First-principles data

Ba2ZnSi3 (space group Fmmm) was studied in r2SCAN, where its E_form equals -0.50 eV per atom.
ZrFe6Co4Zn intermetallic (space group P-4m2, no. 115) was studied in PBE, where its E_form equals -0.07 eV per atom.
Ir2Cu5Al8 (space group P4/mmm) was studied in r2SCAN, where its E_form equals -0.42 eV per atom.
BaCaSn (space group P63/mmc) was studied in r2SCAN, where its E_form equals -0.73 eV per atom.